Relaxed structures from a DFT study of P on Si's site near the interface of Si4O5N2 on Si(001)

They can include metastable forms and reference structures, such as a clean host or a free molecule. Learned potentials proposed many of the starting structures, and made any amorphous part.

A periodic cell (H6N22O54PSi153, charge -1), relaxed in r2SCAN:
236
Lattice="11.5491 0 0 0 11.5491 0 -0.5436 -0.5228 28.8671" pbc="T T T"
O 10.894 7.365 0.203
O 0.377 11.28 0.306
O 3.287 11.304 0.325
Si 10.283 11.385 0.461
Si 2.192 3.552 0.616
Si 9.304 3.806 0.575
O 5.133 6.034 0.581
Si 4.537 7.54 0.636
Si 4.932 11.248 0.61
Si 5.208 3.298 0.8
Si 9.45 7.459 0.998
Si 2.232 7.596 0.968
Si 1.826 11.322 1.118
Si 9.525 1.746 1.8
O 5.519 8.072 1.832
Si 5.458 5.245 2.021
Si 1.756 5.527 1.959
Si 9.522 9.579 1.963
Si 5.468 1.464 2.113
Si 1.817 1.816 2.207
Si 9.364 5.51 2.198
Si 5.515 9.661 2.278
Si 1.806 9.401 2.382
Si 7.56 1.696 3.259
Si 11.331 1.838 3.39
Si 11.387 5.545 3.397
Si 7.381 5.593 3.399
Si 7.595 9.647 3.389
Si 3.613 5.553 3.467
Si 11.318 9.446 3.504
Si 3.676 1.717 3.608
Si 3.674 9.558 3.737
Si 7.479 3.638 4.719
Si 7.486 7.597 4.693
Si 7.556 -0.078 4.822
Si 11.362 3.69 4.834
Si 11.341 7.484 4.794
Si 11.348 11.436 4.775
Si 3.678 3.683 4.889
Si 3.683 7.497 4.856
Si 3.627 11.445 5.041
Si 9.401 3.692 6.147
Si 9.396 7.522 6.125
Si 1.729 3.674 6.218
Si 5.624 3.665 6.198
Si 1.721 7.524 6.172
Si 5.625 7.541 6.171
Si 1.653 11.43 6.245
Si 5.637 11.42 6.223
Si 9.462 11.435 6.185
Si 5.636 5.616 7.544
Si 9.408 5.62 7.53
Si 1.699 9.467 7.524
Si 5.603 9.469 7.543
Si 9.435 9.47 7.502
Si 1.713 1.777 7.604
Si 5.611 1.765 7.588
Si 9.444 1.788 7.562
Si 1.732 5.619 7.565
Si 3.668 1.75 8.918
Si 7.526 1.757 8.937
Si 3.686 5.627 8.908
Si 7.524 5.623 8.941
Si 11.345 5.626 8.918
Si 3.637 9.488 8.866
Si 7.527 9.482 8.901
Si 11.349 9.48 8.897
Si 11.355 1.776 8.952
Si -0.18 -0.165 10.307
Si 3.654 -0.173 10.28
Si 7.518 -0.164 10.313
Si -0.181 3.692 10.291
Si 3.677 3.674 10.259
Si 7.516 3.678 10.274
Si -0.179 7.582 10.268
Si 3.652 7.59 10.251
Si 7.525 7.577 10.275
Si 9.433 3.643 11.617
Si 1.766 3.657 11.636
Si 5.593 3.683 11.628
Si 9.458 7.604 11.627
Si 5.577 7.657 11.607
Si 1.759 -0.174 11.686
Si 5.561 -0.163 11.661
Si 9.451 -0.158 11.68
Si 1.742 7.558 11.655
Si 9.479 5.613 12.843
Si 5.535 5.694 12.848
Si 5.563 1.757 13.018
Si 1.755 5.586 12.966
Si 1.746 1.754 13.06
Si 9.442 1.758 13.056
Si 1.801 9.461 13.084
Si 5.614 9.521 13.112
Si 9.448 9.493 13.076
Si 7.514 5.775 14.044
Si -0.214 5.44 14.253
Si 3.695 5.673 14.315
Si -0.184 1.708 14.444
Si 7.481 1.726 14.386
Si 3.675 1.811 14.441
Si -0.154 9.422 14.408
Si 3.713 9.458 14.533
Si 7.557 9.624 14.52
Si 7.335 3.862 15.293
Si -0.122 7.363 15.535
Si 7.535 7.546 15.596
Si -0.182 -0.232 15.823
Si 3.739 -0.101 15.825
Si -0.259 3.614 15.839
Si 3.617 3.807 15.754
Si 3.741 7.471 15.883
Si 7.627 -0.012 16.066
Si 9.075 3.862 16.756
Si 5.63 4.443 16.81
Si 9.492 7.081 16.786
Si 1.689 6.878 16.938
Si 1.753 0.175 17.038
H 1.735 1.674 17.041
Si 5.792 6.797 16.963
Si 1.708 4.369 17.076
Si 5.587 -0.042 17.322
N 9.3 5.426 17.427
Si 9.688 -0.029 17.5
O 8.309 2.756 17.777
O 1.381 7.844 18.237
O 5.37 10.108 18.216
N 5.66 1.343 18.438
O 6.053 3.95 18.355
N 9.779 7.636 18.418
O 6.309 6.968 18.514
O 9.477 10.236 18.47
O 10.244 1.129 18.558
Si 6.914 2.594 18.617
O 1.988 3.698 18.556
Si 9.715 6.009 18.965
Si 1.854 -0.056 19.376
Si 9.39 8.935 19.432
O 11.149 5.452 19.475
N 3.572 -0.105 19.622
O 3.427 8.665 19.568
Si 4.44 9.937 19.565
Si 1.817 8.37 19.699
Si 4.552 1.32 19.807
Si 7.153 7.055 19.907
N 1.053 1.483 19.967
Si 1.932 3.037 20.044
N 7.803 8.666 20.024
Si 10.875 1.322 20.067
O 7.43 2.31 20.113
N 8.506 5.927 20.141
N 1.193 9.987 20.054
N 3.495 2.522 20.579
O 1.372 7.101 20.688
O 7.572 -0.302 20.819
Si 0.451 5.704 20.849
O 10.383 9.014 20.762
O 5.424 9.709 20.824
O 10.603 -0.021 20.91
H 6.143 6.823 20.937
O 10.177 2.494 20.951
O 1.339 4.295 20.978
Si 7.03 9.743 21.093
Si -0.095 10.184 21.187
Si 7.07 1.186 21.251
N 5.388 1.168 21.353
Si 9.037 5.662 21.763
H 2.932 0.511 22.091
Si 3.896 1.613 22.09
N 10.768 5.873 22.06
O 8.62 4.165 22.217
Si 9.265 2.695 22.308
O 8.018 1.656 22.473
O 8.102 6.724 22.542
O 7.337 9.282 22.622
O 0.558 10.371 22.659
O 5.648 7.452 23.348
Si 7.239 7.822 23.341
O 10.152 2.516 23.642
O 3.955 2.058 23.652
H 1.38 4.801 23.755
Si 10.986 6.127 23.783
O 10.803 7.709 24.148
Si 0.987 10.894 24.165
O 3.243 8.15 24.278
O 2.481 -0.024 24.362
H 7.112 4.364 24.361
N 0.879 5.444 24.351
O 9.619 5.509 24.429
O 0.002 0.55 24.586
Si 4.695 7.522 24.661
Si 3.566 1.055 24.924
N 7.828 7.735 24.94
Si 10.432 1.639 24.968
N 0.868 9.498 25.12
N 7.128 4.944 25.187
O 4.622 6.028 25.325
O 9.772 9.934 25.347
O 4.896 0.269 25.414
Si 8.412 6.069 25.356
Si 10.895 8.763 25.388
Si 2.208 8.523 25.509
O 9.125 0.887 25.556
N 5.359 8.605 25.821
Si 7.035 8.81 26.046
N 7.237 10.531 26.003
O 3.029 1.969 26.138
Si 1.311 5.574 26.055
O 10.928 2.642 26.157
Si 5.736 5.155 26.152
O 1.921 7.107 26.182
Si 8.868 10.973 26.207
O 2.536 4.527 26.39
Si 5.918 -0.087 26.643
O 2.963 9.449 26.601
N 5.11 3.675 26.781
O 10.799 8.063 26.821
Si 3.399 3.327 26.996
N 8.888 6.182 26.971
N 0.065 5.416 27.074
Si 4.428 9.113 27.154
O 6.483 1.29 27.289
O 6.283 6.042 27.412
Si 10.521 6.54 27.448
O 7.413 8.388 27.572
P 10.866 2.252 27.733
O 9.189 10.902 27.803
Si 6.103 2.762 27.895
Si 7.627 6.799 27.941
N 5.087 10.543 27.877
O 0.783 2.722 28.128
O 4.328 7.917 28.221
O 7.496 3.424 28.406
O 10.047 3.455 28.44
H 1.19 7.388 28.491
N 3.198 3.002 28.72

A periodic cell (H6N22O54PSi153, charge -1), relaxed in r2SCAN:
236
Lattice="11.5491 0 0 0 11.5491 0 -0.5436 -0.5228 28.8671" pbc="T T T"
O 10.847 7.689 0.146
O 0.391 11.244 0.339
O 3.267 11.281 0.367
Si 9.413 3.734 0.469
Si 2.143 3.93 0.452
Si 10.3 11.368 0.5
O 5.18 6.051 0.6
Si 4.921 11.266 0.614
Si 4.607 7.562 0.658
Si 5.138 3.331 0.765
Si 9.436 7.521 1.025
Si 2.316 7.569 1.047
O 1.49 2.581 1.069
Si 1.821 11.197 1.182
Si 9.538 1.736 1.812
O 5.579 8.095 1.855
Si 5.502 5.242 2.032
Si 9.506 9.604 2.032
Si 5.425 1.501 2.092
Si 9.504 5.48 2.086
Si 1.892 5.562 2.139
Si 5.535 9.689 2.294
Si 1.68 1.595 2.377
Si 1.81 9.321 2.446
Si 7.54 1.716 3.238
Si 7.494 5.582 3.33
Si 11.436 5.547 3.431
Si 7.59 9.667 3.442
Si 11.236 1.774 3.528
Si 3.653 1.768 3.611
Si 3.741 5.618 3.568
Si 11.313 9.416 3.555
Si 3.697 9.576 3.76
Si 7.508 3.655 4.703
Si 7.516 7.578 4.683
Si 7.543 -0.044 4.839
Si 11.348 7.461 4.846
Si 3.704 3.711 4.925
Si 11.364 3.693 4.873
Si 3.738 7.546 4.93
Si 11.311 11.381 4.865
Si 3.618 -0.07 5.041
Si 5.627 -0.111 6.234
Si 1.742 3.682 6.239
Si 5.658 3.675 6.207
Si 9.402 3.696 6.17
Si 1.743 7.53 6.201
Si 9.396 7.517 6.153
Si 5.681 7.554 6.207
Si 9.423 11.418 6.24
Si 1.658 11.43 6.271
Si 1.709 9.469 7.548
Si 9.415 9.455 7.538
Si 1.722 1.782 7.62
Si 5.626 1.777 7.6
Si 9.446 1.789 7.583
Si 1.742 5.622 7.587
Si 5.651 5.619 7.561
Si 9.403 5.617 7.555
Si 5.625 9.486 7.56
Si 3.679 1.755 8.926
Si 3.696 5.625 8.921
Si 11.347 5.627 8.929
Si 3.651 9.485 8.875
Si 7.525 9.485 8.939
Si 11.349 9.482 8.907
Si 7.531 1.755 8.956
Si 11.361 1.778 8.964
Si 7.525 5.622 8.967
Si -0.178 -0.165 10.314
Si 3.662 -0.173 10.283
Si 7.523 -0.162 10.335
Si -0.179 3.693 10.299
Si 3.681 3.673 10.268
Si 7.516 3.675 10.287
Si -0.181 7.583 10.274
Si 3.657 7.589 10.259
Si 7.518 7.574 10.296
Si 9.433 3.639 11.622
Si 1.767 3.654 11.638
Si 5.593 3.677 11.635
Si 9.457 7.604 11.632
Si 5.573 7.652 11.621
Si 1.764 -0.177 11.685
Si 5.562 -0.167 11.669
Si 9.457 -0.159 11.69
Si 1.741 7.555 11.656
Si 9.475 5.61 12.841
Si 5.532 5.686 12.851
Si 5.563 1.751 13.02
Si 1.751 5.582 12.963
Si 1.744 1.748 13.058
Si 9.441 1.757 13.059
Si 1.798 9.457 13.081
Si 5.612 9.517 13.117
Si 9.447 9.489 13.08
Si 7.511 5.77 14.041
Si -0.22 5.431 14.245
Si 3.691 5.662 14.307
Si -0.187 1.7 14.438
Si 7.479 1.716 14.385
Si 3.674 1.803 14.433
Si -0.156 9.416 14.406
Si 3.708 9.45 14.527
Si 7.555 9.618 14.52
Si 7.327 3.853 15.281
Si -0.129 7.353 15.525
Si 7.529 7.54 15.591
Si 3.611 3.796 15.742
Si -0.19 -0.237 15.815
Si 3.735 -0.109 15.81
Si -0.268 3.604 15.828
Si 3.734 7.462 15.868
Si 7.624 -0.022 16.062
Si 9.064 3.848 16.745
Si 5.621 4.438 16.795
Si 9.485 7.066 16.776
Si 5.779 6.792 16.949
Si 1.686 6.85 16.911
Si 1.749 0.185 17.011
H 1.732 1.683 16.999
Si 1.699 4.351 17.055
Si 5.579 -0.055 17.306
N 9.283 5.412 17.412
Si 9.681 -0.042 17.496
O 8.298 2.74 17.761
O 1.381 7.803 18.214
O 5.36 10.095 18.198
O 6.043 3.944 18.337
N 5.647 1.335 18.411
N 9.767 7.618 18.406
O 9.472 10.213 18.45
O 1.974 3.684 18.532
O 6.28 6.97 18.504
O 10.228 1.101 18.566
Si 6.899 2.586 18.599
Si 9.691 5.993 18.953
Si 1.839 -0.063 19.338
Si 9.386 8.918 19.417
O 11.121 5.431 19.463
Si 4.425 9.924 19.546
N 3.556 -0.12 19.596
O 3.42 8.644 19.555
Si 1.808 8.348 19.669
Si 4.536 1.306 19.778
N 1.039 1.469 19.946
Si 7.13 7.057 19.891
Si 1.913 3.023 20.021
N 7.795 8.66 20.007
N 1.174 9.966 19.969
Si 10.861 1.3 20.078
O 7.404 2.315 20.097
N 8.471 5.918 20.122
N 3.484 2.517 20.542
O 1.347 7.087 20.669
O 10.384 8.99 20.741
O 7.561 -0.298 20.78
Si 0.431 5.682 20.832
O 5.415 9.701 20.802
O 10.627 -0.048 20.93
O 10.135 2.467 20.935
O 1.315 4.278 20.948
H 6.123 6.835 20.928
Si 7.021 9.751 21.061
Si -0.071 10.147 21.148
Si 7.052 1.186 21.231
N 5.368 1.148 21.32
Si 8.996 5.643 21.74
N 10.732 5.859 22.035
H 2.899 0.535 22.069
Si 3.885 1.618 22.054
O 8.587 4.154 22.204
Si 9.247 2.675 22.32
O 7.977 1.651 22.462
O 8.085 6.729 22.532
O 7.327 9.299 22.596
O 0.685 10.244 22.574
Si 7.24 7.847 23.321
O 5.65 7.468 23.366
O 3.987 2.058 23.614
O 10.13 2.529 23.623
Si 10.93 6.154 23.736
O 10.839 7.757 24.027
Si 1.033 10.889 24.063
O 2.525 -0.039 24.339
O -0.043 0.474 24.304
H 0.463 4.283 24.341
O 3.239 8.135 24.315
H 7.136 4.373 24.417
N 0.692 5.29 24.403
O 9.573 5.588 24.434
Si 4.717 7.572 24.684
Si 3.598 1.056 24.878
N 7.84 7.804 24.926
Si 10.731 1.771 24.973
N 0.895 9.521 25.077
N 7.101 5.023 25.188
Si 10.909 8.828 25.261
O 4.926 0.27 25.385
O 4.601 6.103 25.396
Si 8.374 6.145 25.351
O 9.776 9.97 25.354
Si 2.169 8.49 25.507
O 9.427 1.017 25.724
O 0.07 2.751 25.776
N 5.391 8.692 25.811
Si 1.244 5.494 26.01
Si 7.081 8.917 26.029
N 7.315 10.639 26.019
O 3.097 1.985 26.093
O 1.724 7.05 26.085
Si 8.976 -0.44 26.225
Si 5.73 5.21 26.173
O 2.471 4.538 26.441
Si 5.932 -0.049 26.634
O 10.874 8.029 26.655
O 2.928 9.311 26.671
N 5.118 3.727 26.77
Si 3.417 3.336 26.937
N 8.87 6.242 26.977
N 0.003 5.417 27.242
Si 4.444 9.124 27.162
O 6.45 1.332 27.299
O 6.29 6.083 27.437
Si 10.43 6.714 27.457
O 7.436 8.453 27.556
O 9.244 10.946 27.837
Si 6.103 2.806 27.901
N 5.061 10.579 27.864
Si 7.604 6.872 27.966
O 4.415 7.924 28.236
O 10.135 3.213 28.258
O 7.533 3.411 28.395
P -0.255 4.349 28.522
N 3.14 3.059 28.632
H 1.224 7.289 28.57

A periodic cell (H6N22O54PSi153, net moment 1 μB), relaxed in r2SCAN:
236
Lattice="11.5491 0 0 0 11.5491 0 -0.5436 -0.5228 28.8671" pbc="T T T"
O 10.903 7.268 0.139
O 0.409 11.33 0.256
O 3.303 11.315 0.298
Si 10.318 11.39 0.511
Si 9.298 3.815 0.559
O 5.129 6.011 0.574
Si 4.567 7.527 0.64
Si 4.945 11.242 0.622
Si 2.202 3.598 0.685
Si 5.18 3.276 0.816
Si 9.46 7.446 1.003
Si 2.272 7.601 1.008
Si 1.849 11.345 1.1
Si 9.577 1.769 1.793
O 5.56 8.064 1.811
Si 5.463 5.225 2.023
Si 1.787 5.548 2.027
Si 9.558 9.572 1.97
Si 5.486 1.449 2.114
Si 1.822 1.829 2.202
Si 9.39 5.501 2.203
Si 5.54 9.652 2.277
Si 1.82 9.431 2.38
Si 7.584 1.724 3.235
Si 11.355 1.852 3.404
Si 7.391 5.589 3.392
Si 11.399 5.556 3.425
Si 7.617 9.641 3.385
Si 3.653 5.557 3.501
Si 11.344 9.447 3.521
Si 3.692 1.728 3.603
Si 3.696 9.561 3.733
Si 7.492 3.643 4.725
Si 7.504 7.595 4.698
Si 7.589 -0.066 4.804
Si 11.351 7.492 4.822
Si 11.363 11.443 4.786
Si 3.692 3.68 4.905
Si 11.374 3.697 4.854
Si 3.695 7.511 4.876
Si 3.642 11.451 5.035
Si 9.403 7.527 6.142
Si 9.474 -0.11 6.191
Si 1.742 3.68 6.233
Si 5.638 3.672 6.208
Si 9.409 3.697 6.157
Si 1.734 7.529 6.191
Si 5.643 7.549 6.178
Si 1.673 11.43 6.249
Si 5.659 11.429 6.208
Si 5.641 5.622 7.547
Si 9.419 5.623 7.539
Si 1.71 9.472 7.534
Si 5.617 9.482 7.538
Si 9.44 9.476 7.506
Si 1.723 1.778 7.608
Si 5.624 1.766 7.585
Si 9.452 1.791 7.566
Si 1.741 5.623 7.577
Si 3.679 1.752 8.918
Si 7.534 1.76 8.939
Si 3.695 5.633 8.917
Si 7.529 5.628 8.945
Si 11.352 5.628 8.926
Si 3.651 9.493 8.869
Si 7.534 9.491 8.907
Si 11.355 9.485 8.901
Si 11.362 1.777 8.955
Si -0.179 -0.161 10.312
Si 3.658 -0.169 10.283
Si 7.519 -0.159 10.319
Si -0.174 3.694 10.296
Si 3.683 3.676 10.262
Si 7.519 3.681 10.276
Si -0.176 7.587 10.273
Si 3.659 7.595 10.259
Si 7.529 7.583 10.278
Si 9.435 3.645 11.618
Si 1.77 3.658 11.637
Si 5.596 3.686 11.631
Si 9.46 7.609 11.627
Si 5.583 7.66 11.611
Si 1.761 -0.169 11.685
Si 5.562 -0.158 11.662
Si 9.452 -0.152 11.683
Si 1.746 7.563 11.655
Si 9.479 5.616 12.842
Si 5.536 5.696 12.851
Si 5.559 1.759 13.02
Si 1.754 5.589 12.963
Si 1.746 1.756 13.062
Si 9.44 1.762 13.059
Si 1.8 9.466 13.08
Si 5.613 9.526 13.112
Si 9.446 9.497 13.076
Si 7.515 5.774 14.048
Si -0.215 5.444 14.252
Si 3.691 5.675 14.315
Si -0.185 1.713 14.446
Si 7.477 1.726 14.387
Si 3.672 1.815 14.445
Si -0.155 9.426 14.404
Si 3.71 9.463 14.53
Si 7.554 9.626 14.519
Si 7.324 3.858 15.294
Si -0.127 7.37 15.532
Si 7.523 7.55 15.595
Si -0.188 -0.23 15.821
Si 3.736 -0.099 15.826
Si -0.263 3.619 15.839
Si 3.61 3.81 15.757
Si 3.728 7.478 15.878
Si 7.622 -0.015 16.064
Si 9.067 3.86 16.75
Si 5.622 4.444 16.813
Si 9.483 7.089 16.774
Si 5.772 6.797 16.949
Si 1.68 6.884 16.935
Si 1.746 0.172 17.037
H 1.729 1.671 17.074
Si 1.7 4.377 17.07
Si 5.584 -0.043 17.318
N 9.28 5.432 17.413
Si 9.68 -0.031 17.491
O 8.311 2.768 17.799
O 1.362 7.848 18.243
O 5.364 10.111 18.226
N 5.661 1.34 18.449
O 6.043 3.952 18.365
N 9.769 7.633 18.424
O 6.268 6.98 18.514
O 9.481 10.242 18.484
O 10.234 1.125 18.561
Si 6.909 2.601 18.622
O 1.975 3.714 18.564
Si 9.694 6.004 18.944
Si 1.843 -0.057 19.373
Si 9.386 8.936 19.429
O 11.123 5.431 19.461
N 3.56 -0.104 19.635
O 3.409 8.666 19.582
Si 4.425 9.938 19.562
Si 1.8 8.373 19.699
Si 4.545 1.318 19.801
Si 7.128 7.061 19.883
N 1.045 1.485 19.973
Si 1.923 3.036 20.036
N 7.797 8.661 20.023
Si 10.868 1.323 20.056
O 7.416 2.318 20.13
N 8.473 5.914 20.123
N 1.184 9.989 20.085
N 3.485 2.524 20.582
O 1.346 7.096 20.692
O 7.562 -0.306 20.827
Si 0.439 5.694 20.811
O 10.363 9.023 20.782
O 5.408 9.702 20.828
O 10.595 -0.004 20.932
O 10.169 2.499 20.947
H 6.145 6.834 20.944
O 1.322 4.292 20.988
Si 7.012 9.74 21.074
Si 7.054 1.182 21.25
Si -0.114 10.194 21.195
N 5.373 1.161 21.362
Si 9 5.634 21.722
N 10.735 5.856 22.023
H 2.902 0.52 22.101
Si 3.879 1.611 22.077
Si 9.253 2.671 22.293
O 8.62 4.152 22.252
O 8.009 1.639 22.481
O 8.094 6.675 22.575
O 7.311 9.262 22.611
O 0.504 10.393 22.703
Si 7.218 7.807 23.313
O 5.63 7.415 23.367
O 10.158 2.474 23.631
O 3.939 2.05 23.652
H 1.262 4.756 23.694
Si 10.941 6.168 23.698
O 10.792 7.76 24.023
Si 1.005 10.891 24.182
H 7.04 4.406 24.295
N 0.831 5.441 24.303
O 3.201 8.06 24.345
O 2.516 -0.081 24.376
O 9.656 5.545 24.487
O 0.083 0.585 24.689
Si 4.694 7.503 24.684
Si 3.583 1.033 24.91
N 7.827 7.747 24.918
Si 10.484 1.663 24.974
N 7.094 4.947 25.147
N 0.866 9.476 25.137
Si 8.361 6.085 25.307
Si 10.889 8.747 25.312
O 4.916 0.268 25.413
O 4.582 6.016 25.369
O 9.788 9.92 25.43
Si 2.178 8.482 25.552
O 9.233 0.936 25.679
N 5.364 8.619 25.807
Si 1.354 5.523 25.933
O 11.016 2.826 26.046
Si 7.045 8.828 26.027
N 7.27 10.55 26.015
O 3.015 1.938 26.128
Si 5.721 5.135 26.155
O 1.77 7.049 26.222
Si 8.894 11.001 26.266
O 2.459 4.445 26.379
Si 5.925 -0.089 26.652
O 10.865 7.851 26.659
O 2.943 9.354 26.66
N 5.094 3.658 26.774
N 8.834 6.128 26.941
Si 3.408 3.27 27.001
N -0.032 5.187 27
Si 4.446 9.093 27.169
O 6.488 1.289 27.293
P -0.399 3.638 27.351
O 6.277 6.019 27.408
Si 10.407 6.498 27.413
O 7.439 8.37 27.541
O 9.212 10.967 27.85
Si 6.077 2.744 27.922
N 5.092 10.528 27.869
Si 7.599 6.787 27.955
O 0.689 2.919 28.15
O 9.893 3.59 28.195
O 4.376 7.864 28.196
O 7.464 3.426 28.423
H 1.189 7.306 28.523
N 3.164 2.98 28.703

A periodic cell (H6N22O54PSi153, net moment 1 μB), relaxed in r2SCAN:
236
Lattice="11.5491 0 0 0 11.5491 0 -0.5436 -0.5228 28.8671" pbc="T T T"
O 10.875 7.42 0.205
O 0.378 11.28 0.294
O 3.288 11.301 0.312
Si 10.284 11.389 0.46
Si 2.203 3.545 0.633
Si 9.311 3.815 0.563
O 5.145 6.021 0.58
Si 4.555 7.527 0.638
Si 4.932 11.244 0.613
Si 5.217 3.29 0.81
Si 9.424 7.474 1.028
Si 2.252 7.568 0.997
Si 1.828 11.317 1.108
Si 9.533 1.755 1.794
O 5.539 8.07 1.82
Si 5.468 5.237 2.028
Si 1.775 5.506 1.994
Si 9.509 9.597 1.976
Si 5.472 1.455 2.116
Si 1.816 1.804 2.206
Si 9.375 5.508 2.2
Si 5.514 9.657 2.279
Si 1.798 9.397 2.372
Si 7.565 1.7 3.257
Si 11.333 1.838 3.391
Si 11.393 5.542 3.41
Si 7.389 5.592 3.403
Si 7.585 9.652 3.402
Si 3.633 5.545 3.486
Si 11.315 9.443 3.505
Si 3.678 1.713 3.607
Si 3.67 9.548 3.731
Si 7.485 3.636 4.723
Si 7.489 7.597 4.697
Si 7.558 -0.071 4.827
Si 11.363 3.685 4.842
Si 11.342 7.484 4.8
Si 11.349 11.434 4.775
Si 3.684 3.673 4.899
Si 3.685 7.495 4.863
Si 3.625 11.438 5.035
Si 9.397 7.521 6.13
Si 1.731 3.672 6.223
Si 5.629 3.661 6.203
Si 9.403 3.689 6.153
Si 1.723 7.522 6.177
Si 5.629 7.54 6.176
Si 1.654 11.428 6.245
Si 5.635 11.419 6.221
Si 9.464 11.434 6.188
Si 5.638 5.614 7.546
Si 9.41 5.619 7.534
Si 1.7 9.466 7.526
Si 5.606 9.47 7.544
Si 9.437 9.469 7.504
Si 1.714 1.774 7.606
Si 5.612 1.762 7.59
Si 9.445 1.785 7.566
Si 1.733 5.617 7.569
Si 3.668 1.75 8.919
Si 7.527 1.754 8.938
Si 3.687 5.626 8.91
Si 7.524 5.622 8.944
Si 11.346 5.625 8.921
Si 3.639 9.488 8.866
Si 7.529 9.482 8.903
Si 11.35 9.479 8.899
Si 11.356 1.775 8.955
Si -0.179 -0.166 10.309
Si 3.654 -0.173 10.28
Si 7.519 -0.166 10.315
Si -0.18 3.691 10.293
Si 3.677 3.674 10.26
Si 7.516 3.676 10.274
Si -0.178 7.581 10.269
Si 3.653 7.59 10.251
Si 7.526 7.577 10.276
Si 9.432 3.642 11.617
Si 1.766 3.657 11.637
Si 5.593 3.683 11.628
Si 9.459 7.604 11.627
Si 5.578 7.657 11.607
Si 1.76 -0.173 11.686
Si 5.561 -0.163 11.661
Si 9.452 -0.158 11.68
Si 1.743 7.558 11.655
Si 9.479 5.613 12.843
Si 5.535 5.694 12.847
Si 5.563 1.757 13.018
Si 1.755 5.586 12.965
Si 1.746 1.754 13.06
Si 9.442 1.758 13.056
Si 1.802 9.462 13.082
Si 5.614 9.522 13.111
Si 9.448 9.493 13.076
Si 7.514 5.775 14.043
Si -0.214 5.441 14.251
Si 3.695 5.672 14.313
Si -0.183 1.71 14.442
Si 7.481 1.726 14.385
Si 3.675 1.812 14.44
Si -0.153 9.424 14.405
Si 3.714 9.46 14.531
Si 7.557 9.625 14.518
Si 7.332 3.862 15.292
Si -0.122 7.366 15.532
Si 7.531 7.548 15.593
Si -0.18 -0.231 15.82
Si 3.742 -0.1 15.824
Si -0.259 3.615 15.837
Si 3.617 3.807 15.754
Si 3.737 7.473 15.878
Si 7.628 -0.012 16.063
Si 9.075 3.864 16.752
Si 5.63 4.444 16.811
Si 9.491 7.086 16.778
Si 1.688 6.88 16.935
Si 1.755 0.179 17.034
H 1.738 1.677 17.044
Si 5.785 6.799 16.956
Si 1.707 4.372 17.071
Si 5.589 -0.041 17.321
N 9.298 5.431 17.42
Si 9.688 -0.025 17.493
O 8.313 2.762 17.782
O 1.378 7.84 18.24
O 5.371 10.111 18.22
N 5.665 1.344 18.442
O 6.053 3.953 18.358
N 9.776 7.641 18.416
O 6.293 6.977 18.513
O 9.479 10.245 18.474
O 10.246 1.134 18.552
Si 6.917 2.599 18.618
O 1.984 3.71 18.558
Si 9.711 6.013 18.954
Si 1.855 -0.051 19.37
Si 9.389 8.94 19.427
O 11.14 5.452 19.475
N 3.571 -0.101 19.627
O 3.423 8.669 19.574
Si 4.437 9.941 19.565
Si 1.815 8.374 19.697
Si 4.554 1.323 19.804
Si 7.144 7.064 19.894
N 1.055 1.488 19.967
Si 1.933 3.041 20.04
N 7.803 8.669 20.023
Si 10.877 1.329 20.056
O 7.433 2.315 20.118
N 8.496 5.93 20.131
N 1.191 9.991 20.056
N 3.497 2.529 20.577
O 1.364 7.105 20.694
O 7.573 -0.301 20.826
Si 0.453 5.704 20.836
O 10.377 9.021 20.766
O 5.421 9.71 20.827
O 10.601 -0.009 20.91
O 10.181 2.503 20.946
H 6.15 6.832 20.941
O 1.334 4.295 20.983
Si 7.026 9.746 21.086
Si -0.101 10.195 21.177
Si 7.071 1.189 21.251
N 5.388 1.172 21.356
Si 9.024 5.655 21.739
H 2.927 0.527 22.096
Si 3.897 1.624 22.083
N 10.759 5.866 22.053
O 8.619 4.166 22.224
Si 9.266 2.694 22.297
O 8.024 1.654 22.475
O 8.115 6.711 22.56
O 7.329 9.276 22.619
O 0.543 10.385 22.662
Si 7.239 7.818 23.329
O 5.651 7.431 23.357
O 10.16 2.53 23.636
O 3.957 2.068 23.651
H 1.182 4.59 23.804
Si 10.962 6.124 23.754
O 10.842 7.698 24.152
Si 0.995 10.916 24.15
N 0.837 5.375 24.341
O 3.238 8.123 24.292
O 2.495 -0.029 24.359
H 7.114 4.358 24.361
O 9.629 5.511 24.461
O 0.025 0.575 24.604
Si 4.703 7.513 24.667
Si 3.576 1.059 24.914
N 7.833 7.739 24.934
Si 10.444 1.661 24.963
N 0.875 9.516 25.112
N 7.121 4.947 25.182
O 4.605 6.024 25.346
Si 8.394 6.08 25.34
O 9.771 9.943 25.329
O 4.899 0.274 25.418
Si 10.904 8.791 25.357
Si 2.204 8.534 25.5
O 9.147 0.904 25.57
N 5.363 8.605 25.818
Si 1.366 5.556 25.97
Si 7.039 8.816 26.039
N 7.244 10.535 26.002
O 3.022 1.967 26.131
O 10.939 2.692 26.146
O 1.847 7.098 26.149
Si 5.731 5.145 26.153
Si 8.873 10.986 26.204
O 2.515 4.504 26.398
Si 5.918 -0.089 26.646
O 2.956 9.41 26.62
N 5.107 3.668 26.781
O 10.817 8.095 26.805
Si 3.407 3.302 27.007
N 8.891 6.179 26.964
N 0.117 5.531 27.119
Si 4.436 9.101 27.16
O 6.486 1.286 27.295
O 6.291 6.031 27.408
Si 10.447 6.647 27.467
O 7.429 8.379 27.561
P 10.885 2.278 27.724
O 9.203 10.905 27.794
Si 6.106 2.757 27.904
N 5.089 10.532 27.875
Si 7.614 6.795 27.957
O 0.785 2.797 28.12
O 4.335 7.887 28.206
O 7.502 3.432 28.392
O 10.044 3.485 28.398
H 1.197 7.288 28.501
N 3.204 2.992 28.722
